| formula | case | method | bond length from Al to the ligand's sulfuryl O [Å] | shortest Al–O(water) distance [Å] | longest Al–water bond distance [Å] |
|---|---|---|---|---|---|
| [Al(SO4)2(H2O)4]− in water | octahedral, singlet, ligand bound by 2 sulfuryl O; ligand, in any protonation state: sulfate | B3LYP-D4/C-PCM with no outer waters | 1.858 | 1.937 | 1.942 |